First-principles data

At the r2SCAN level, Ta₅₄Be [#123] (spin-paired calculation) shows a volume of 17.9 Å³/atom.

At the r2SCAN level, Li₂HfMoO₆ [#146] shows a bulk modulus of 116 GPa.

At the r2SCAN+rVV10 level, HfBeTl [Cmcm] shows a formation energy of -0.05 eV/atom.

According to HSE06+D3, Pb₇ZnTi₁₂O₃₂ [#8] has a theoretical band gap with spin-orbit coupling of 2.79 eV, a density of 6.26 g/cm³ and an energy above competing phases of 54 meV/atom.